First-principles data

When the (110) surface of ZrTi4Co (space group P4/mmm) (6.3 Å film) is calculated with HSE06, the total magnetic moment per atom is 0.35 μ_B/atom.
We ran r2SCAN+D3(BJ) on a double perovskite La2ZnPtO6(010) slab (t_film = 5.7 Å) and found that its γ_surf is 1.73 J/m2.
We ran LAK on Rh substituting for Ir (Rh_Ir) (next to 12 Ir) in Ir3Cu (space group P4/mmm, No. 123) (x_Rh = 16.7%) and found that its mean density of states in a window of roughly ±0.4 eV centred on E_F is 0.924 states/eV per atom.
When Rb2PdO2 (space group Immm, No. 71) is calculated with PBEsol, the m_h* (harmonic average over directions) is 1.619 m_0, the isotropic shear modulus μ (Hill approximation) is 25.32 GPa, the polycrystalline Young's modulus (Hill) is 66.42 GPa, the polycrystalline Poisson's ratio ν (Hill average) is 0.311 and the longitudinal wave velocity of the polycrystalline aggregate is 3.966 km s⁻¹.
We ran PBEsol on the neutral Pt vacancy (V_Pt) in Sc2IrPt (space group Cmmm, No. 65) (32 atoms per supercell) and found that its mean density of states in a window of roughly ±0.4 eV centred on E_F is 0.488 states/eV per atom.
We ran PBEsol on a BaTaRhO6(11-20) slab (space group P312, No. 149) (t_film = 5.3 Å) and found that its largest atomic spin magnetic moment is 0.000 Bohr magnetons.
We ran r2SCAN+SOC on Au substituting for Pd (Au_Pd) (site 2 of 3) in La2Pd4BiSb3 (space group P-4m2, No. 115) (1 out of 16) (remark: doubtful: it includes the strain energy of another functional's geometry) and found that its substitution energy is 0.65 eV.
When an alpha-Li2IrO3(010) slab (t_film = 4.2 Å) is calculated with LDA (remark: doubtful: it includes the strain energy of another functional's geometry), the γ_surf is 2.99 J/m2.
We ran PBEsol on Ge substituting for Si (Ge_Si) in CdSiP2 (space group I-42d, No. 122) (1 out of 8) and found that its substitution energy is 0.46 eV.
When Bi substituting for As (Bi_As) in a sheet of Ni5AsTe2 (1 out of 4) is calculated with LDA, the substitution energy is 1.40 eV.
When Pb substituting for Sn (Pb_Sn) (next to 4 Ag, 1 Au, 2 Cu and 3 Sn) in AuAg4CuSn4 (space group Pm, No. 6) (x_Pb = 12.5%) is calculated with PBEsol, the a-axis length is 5.904 Å, the b lattice parameter is 4.620 Å, the c is 7.698 Å, the mean distance between the dopant and its 10 nearest neighbours is 2.992 Å and the ΔV/V (per-atom volumes) is 0.972 %.
We ran LDA on a Ba4PBiO(100) slab (space group I4mm, No. 107) (t_film = 10.2 Å) and found that its calculated E_g^dir is 0.852 eV.
We ran PBEsol on the neutral Hf vacancy (V_Hf) in HfZrSnN (space group P-6m2, No. 187) (32 atoms per supercell) and found that its mean density of states in a window of roughly ±0.4 eV centred on E_F is 0.406 states/eV per atom.
We ran HSE06 on ZrRh6Ge4 (space group P-6m2, No. 187) and found that its mean density of states in a window of roughly ±0.4 eV centred on E_F is 0.300 states/eV per atom, its isotropic shear modulus μ (Hill approximation) is 86.27 GPa, its polycrystalline Young's modulus (Hill) is 228.9 GPa, its stiffness matrix element C11 is 328.4 GPa, its stiffness matrix element C12 is 148.1 GPa and its stiffness matrix element C13 is 181.5 GPa.
We ran r2SCAN on Li substituting for Ni (Li_Ni) (site 3 of 5) in CoPd2Ni5 (space group R3m, No. 160) (x_Li = 20%) and found that its mean density of states in a window of roughly ±0.4 eV centred on E_F is 0.801 states/eV per atom, its electron spin polarization in an energy window around E_F is -61.00 %, its net spin magnetic moment per cell is 5.349 Bohr magnetons and its largest atomic spin magnetic moment is 2.031 Bohr magnetons.
When RuBiSb (space group P2_1/c, No. 14) is calculated with MACE-MPA-0 (machine-learned potential), the heat of formation is -0.08 eV atom⁻¹.